## tetragonal ZrSiTe (P4/nmm)
r2SCAN+rVV10 results
nearest neighbours (Si–Si): 2.60 Å
nearest neighbours (Zr–Si): 2.82 Å
nearest neighbours (Zr–Te): 2.93 Å

## HfO2 (Pca21), Al on Hf's site next to Ti on Hf's site
PBE0 results
transition level above valence band (0/-1): 1.41 eV
transition level above valence band (-1/-2): 4.41 eV
transition level above valence band (-2/-3): 5.71 eV

## tetragonal TiNdNaO4 (P4/nmm), Co incorporated on the Ti sublattice (CoTi)
DD-RSH-CAM results
remark: The perfect crystal gains by a distortion that a defect or a carrier set off in another calculation, so it is probably unstable at 0 K, and these numbers are for the undistorted form; 4f levels left out
transition level above valence band (+2/-1): 1.36 eV
transition level below conduction band (+2/-1): 4.63 eV
transition level above valence band (-1/-2): 4.17 eV
transition level below conduction band (-1/-2): 1.83 eV

## RbGdS2 (R-3m), (10-11) surface, ending in half a plane of Rb over S, from the bulk band edges
HSE06 hybrid DFT results
electron affinity: 1.67 eV

## trigonal CsTa3O12Se2 (P-3m1), interstitial O (O_i), at the allowed chemical potentials that minimize its formation energy
r2SCAN with HSE06 band edges results
remark: further charges may be stable
formation energy with Fermi level in mid gap: 2.58 eV

## α-Al2O3 (R-3c), P incorporated on the O sublattice (PO)
r2SCAN with HSE06 band edges results
remark: further charges may be stable
unpaired electrons (charge +3): 0.00
unpaired electrons (charge +1): 0.00
unpaired electrons (charge 0): 1
unpaired electrons (charge -1): 0.00

## triclinic SbPS4 (P-1), Cl incorporated on the S sublattice (ClS), Wyckoff site 2i, x = 0.24, y = 0.63, z = 0.66
HSE06 hybrid DFT results
transition level above valence band (+1/-1): 1.49 eV
transition level below conduction band (+1/-1): 1.25 eV

## CdxZn1−xGeP2 (x = 0.625) (I-42d), random substitutional alloy
HSE06 hybrid DFT results
calculated band gap: 1.82 eV